Computed values

| compound | space group | system | functional | remark | result |
|---|---|---|---|---|---|
| (112̄0)-oriented trigonal SrBeAsH surface | P3m1 | 7.9 Å film | r2SCAN+D3(BJ) | - | specific surface energy 1.00 J/m2 |
| (010)-oriented monoclinic Pb₄SSeTe₂ surface | C2/m | 4.4 Å film | PBEsol | - | specific surface energy 0.26 J/m2 |
| orthorhombic InGa₆P₂As₅ | Imm2 | neutral P-on-As antisite defect (site 1 of 5), 28-atom cell, from the pure elements | r²SCAN | - | formation energy E_f -0.08 eV |
| MgYSn2 | P4/mmm | neutral Mg vacancy, 32-atom cell | r²SCAN | - | D(E) averaged from about 0.4 eV below to about 0.4 eV above E_F 0.455 states/eV per atom |
| monoclinic La₄Pt₂Pd₆Al₇Ni | C2 | close pair | TM | doubtful: it includes the strain energy of another functional's geometry | pair interaction energy E_int (negative values indicate attraction) -0.041 eV |
| tetragonal Y₂Zn₂Al intermetallic | P4/mbm | (100) surface, 6.9 Å film | r²SCAN | - | vacuum work function 2.90 eV |
| Fe3Ge | Fm-3m | (110) surface, 4.0 Å film | HSE06 | - | computed E_gap 0.00 eV |
| trigonal CrHfCN | P3m1 | neutral vacant Cr site (site 3 of 3), 48-atom cell | PBEsol+DMFT | - | long-time d-shell moment in the paramagnet (maximum over sites) 2.627 μ_B; max. instantaneous d moment 2.981 μ_B |
| hexagonal titanium vanadium carbide Ti₂VC | P6₃/mmc | - | HSE06 | - | D(E) averaged from about 0.2 eV below to about 0.2 eV above E_F 0.710 states/eV per atom |
| orthorhombic CaY₂Au₂ZnIn₃ | Imm2 | - | PET-MAD-S 1.6 (machine-learned potential) | - | cell volume per atom 22.8 Å^3/atom |
| tetragonal MoOCl₄ | I4 | vanadium-on-Mo substitution, 1 in 4 | MGGAC | - | net μ_spin per cell 0.995 μ_B; largest on-site spin moment 0.404 μ_B |
| trigonal GaAl₃B₂As₆ | P3m1 | Te-on-As substitution (site 6 of 6), 1 in 18 | AM05 | doubtful: it includes the strain energy of another functional's geometry | substitutional energy 1.55 eV |
| tetragonal hafnium titanium silicide HfTi₂Si₂ | P4/mbm | - | r2SCAN+SOC | - | D(E) averaged from about 0.2 eV below to about 0.2 eV above E_F 0.720 states/eV per atom |
| Hf2MnRh | Fm-3m | (110) surface, 6.7 Å film | PBEsol+DMFT | - | long-time d-shell moment in the paramagnet (maximum over sites) 2.344 μ_B; max. instantaneous d moment 2.833 μ_B |
| tetragonal Tl₂HgSiTe₄ | I4̄2m | neutral interstitial H, 32-atom cell | mBEEF | - | net μ_spin per cell 0.998 μ_B; largest on-site spin moment 0.198 μ_B |
| monoclinic manganese gallium oxide MnGa₂O₄ | C2/m | - | PBEsol | not the ground state | compression modulus 158 GPa |